First-principles data

1. V_O in a-In-Sn-O (In:Sn = 1:1), average over 3 sites, each O site surrounded by 1 In + 2 Sn: HSE06 (remark: a learned potential made the glass; probably too shallow; leaves out levels buried in the valence band; some of its traps are shallow in r2SCAN, and may ionise in a larger cell) filled Kohn-Sham defect level relative to the conduction band minimum, charge 0 -1.18 eV